Crystal & Functional & Remark & Result \\
\hline
CdSe$_{0.9375}$S$_{0.0625}$/GaSb$_{0.9375}$P$_{0.0625}$, pseudomorphic on InAs(110) & HSE06+SOC & - & hole barrier from the first layer into the second -1.460 eV; theoretical first layer's gap 1.415 eV; theoretical second layer's gap 0.563 eV \\
gallium nitride–a-GaO$_{0.91}$N$_{0.39}$ interface & DFT-r2SCAN & a learned potential made the glass & insulator density 5.217 g/cm³; insulator's optical permittivity 4.152 \\